gaseous TaBr2, name: tantalum dibromide by CCSD(T)//ωB97X-D3(BJ) (remark: not checked against measurements; a ground state's spin is unsure) -> vertical ionization potential 7.88 eV, adiabatic ionisation energy 7.66 eV, EA_v 1.62 eV, electron affinity (adiabatic) 1.78 eV, vertical detachment energy of the anion 1.82 eV
nitrogen interstitial in the subsurface region of TaSi2(10-12) (Si-terminated), 1.0 N atoms/nm², lowest-energy site within 2.15 Å below the surface by rev-vdW-DF2 -> max. host atom displacement 0.74 angstrom, deformation energy E_def of the host lattice 1.06 eV
Zr3O (space group P6322, No. 182), structure optimized with r2SCAN by HSE06 + Boltzmann transport with a constant mean free path (remark: the same calculation in r2SCAN missed its lab check; a component's sign depends on the scattering that is assumed; so anisotropic that a polycrystal's value can lie far from the mean) -> ordinary low-field Hall coefficient RH for B ∥ a at 295 K (negative for electrons) -2.98 ×10⁻¹⁰ m³/C, RH (ordinary, B → 0, B ∥ c, T = 295 K, negative if electron-like) 9.49 ×10⁻¹⁰ m³/C, direction-averaged ordinary low-field Hall coefficient RH at 295 K (negative for electrons) 1.18 ×10⁻¹⁰ m³/C
gaseous Mo(SiH3)F5 by PBE0-D3(BJ) -> Mo-Si bond distance, center to ligand 2.574 angstrom, shortest center-to-ligand Mo-F distance 1.832 angstrom, longest Mo–F distance from central atom to ligand 1.851 angstrom, intrinsic atomic orbital partial charge on the central molybdenum 1.98 e, net Bader charge on the Mo center 2.49 e
low-density amorphous structure of InGaZnO4 at 5.53 grams per cubic centimetre, O atom (bonded to 2 In, 1 Ga and 1 Zn; 3.40 Å from the defect) at interstitial H (charge +1; as a hydroxyl; nearest metals Ga at 2.3 Å, In at 2.8 Å, In at 2.9 Å, In at 3.2 Å and In at 3.3 Å) by r2SCAN (remark: not checked against measurements; a learned potential made the glass; without the cell's charged background, about 0.2 eV higher per unit of positive charge; with the core hole its sign may differ) -> initial-state O 1s core-level binding energy shift relative to the O average in the defect-free film 0.05 eV, initial-state ΔBE(O 1s) vs. the same atom without the defect 0.06 eV
t-phase Hf0.5Zr0.5O2 (space group P42/nmc) with 6.25 cation% Y and 6.25 cation% Ta, film constrained in plane to the (001) net of the polar phase, biaxially strained by 0%, own lowest-energy orientation, alloy modeled by one Hf14Zr14Y2Ta2O64 SQS by r2SCAN+rVV10 (remark: this method missed its lab check; linear only in small fields) -> mean static dielectric constant at fixed strain 64.0, strain-clamped static relative permittivity normal to the film, fourfold axis perpendicular to the film normal 95.7, lowest principal static dielectric constant at constant strain 19.4, intermediate principal low-frequency dielectric constant at constant strain, ionic plus electronic 76.4, greatest principal value of the static relative permittivity tensor at zero strain change 96.4
SiO2, recoiling O atom, α-quartz structure, bonded to 2 Si, 180-atom cell at 0 K, kicked along [-0.78 1 -0.22 -0.16], 89° from pointing at a bonded neighbour, on a line that passes 0.8 Å from the O atom 3.5 Å ahead by r2SCAN molecular dynamics (remark: this method missed its lab check in oxides; from the kinematics of one head-on collision with a free atom) -> threshold Xe ion energy for any lasting displacement damage 32.3 eV, E_min of electrons to transfer Ed (any surviving defect) 84.2 keV
C (space group Fd-3m, No. 227), substitutional copper impurity (Cu_{C}), spin-polarized, total moment 2 μB at charge state -1 and 1 μB at charge state -2 by DD-r2SCAN (remark: such values missed their lab check) -> vertical emission energy for radiative capture of an electron by the defect in charge state -1 1.26 eV, vertical optical ionization energy, electron to the conduction band, initial charge state -2 1.58 eV, Eem for hole capture at q = -2 (vertical, if radiative) 4.01 eV, vertical excitation energy from the VBM to the defect level, initial charge state -1 4.32 eV
ordered Mg0.5Cd0.5Ag (space group Fm-3m, No. 225), structure optimized with r2SCAN by HSE06 -> average carrier speed at the Fermi level 16.0 ×10⁵ m/s
cleavage of the W–O bond by aqueous OH⁻ in the WO2(OH)-OWO2OH cluster model of WO3, hydrolysis in 1 M etchant with 6 extra explicit solvent waters by PBE0-D3(BJ)/SMD//B3LYP-D4 (remark: this method missed its lab check; includes the metal's uptake of water; the metal may hold too few waters; forms with a further bridge, which can be much lower, were left out) -> ΔG of the reactant complex vs. separated reactants (25 °C) -107.4 kJ/mol, Gibbs free energy of activation for W–O bond cleavage at 25 °C relative to the separated reactants -93.9 kJ/mol, ΔG(separated reactants → product complex) at 25 °C -107.8 kJ/mol
the Σ3 (11 11 -7)/(-1 -1 17)[1-10] asymmetric tilt grain boundary in fcc Cu by PBEsol (remark: not checked against measurements) -> W_sep 3.07 J/m2
the gas-phase reaction GaH2(NMe2) → GaH3 + MeN=CH2 by ωB97M(2)//PBE0-D3(BJ) (remark: not checked against measurements) -> enthalpy of activation at 298 K (one step) 165.6 kJ/mol
amorphous 5:1:3 indium-gallium-zinc oxide, O atom (bonded to 2 In and 2 Zn at 1.96 to 2.28 Å), quenched structure 3, no defects by r2SCAN (remark: such values missed their lab check; a learned potential made the glass; the sign means little, as η is near 1) -> C_Q (e²qQ/h) of ¹⁷O 1.74 MHz, EFG asymmetry parameter η 0.99
P substituting for Si at the (113) twin boundary in C54 TiSi2, substituting for Si 2.1 Å from the boundary plane, one solute atom per 0.72 nm², with a the shortest axis and c the longest by r2SCAN (remark: not checked against measurements) -> segregation energy from substitutional solution in the TiSi2 bulk (negative when the solute is bound) -0.10 eV
gas-phase dissociation C2F5CH=CH2 → C2F5 + C2H3, parent molecule: 3,3,4,4,4-pentafluoro-1-butene by PBE0-D3(BJ)//ωB97X-D3(BJ) (remark: not checked against measurements) -> dissociation energy at 0 K 4.35 eV
(100) facet of LiF, reaction Li* + F* + HI(g) → LiI* + HF(g) at a top Li atom (originally bonded to 5 F), surface unit cell of 1.18 nm² by RPBE//r2SCAN+rVV10 (remark: not checked against measurements) -> energy of reaction for ligand uptake 0.63 eV